the splitting of surface-bound TiCl₄ into adsorbed TiCl₃ and one chlorine adatom on the aluminum-terminated (110) face of Al₃Ti precovered with 17.9 titanium atoms per square nanometer (1.4 nm² surface supercell) was studied in harmonic transition-state theory on optB88-vdW//rev-vdW-DF2 (remark: the same calculation in rev-vdW-DF2 missed its lab check on clean surfaces' barriers; the surface itself rearranges; may be too fast, as any rise to the separated fragments isn't counted), where its log10 of the reactive sticking probability at 300 °C equals 0.0.